Calculated properties

Sr2Pb2Sb2O [I4mm] / PBEsol (remark: doubtful: the cell and its end members may not have kept one structure) / energy of mixing ΔE_mix (reference states: Sr4Sb2O and Pb4Sb2O, both in space group I4mm): -43.12 meV/atom